formula  system  functional  remark  distance from the Ti solute to the nearest N atom [Å]  distance from the Ti solute to the nearest Ir atom [Å]  Bader partial charge of the Ti impurity atom [e]  atomic volume of the Ti solute (Voronoi) [Å3]
Ti at the Ir(111)/TiN(111) coincidence interface with N-terminated TiN  solute at its lowest-energy site, one per 1.02 nm², with TiN strained 0.8% and 0.8% to fit a 16:13 surface-cell match at 13.9° rotation  r2SCAN  an idealized interface, with no sites tried inside the TiN  2.06  2.58  1.73  13.3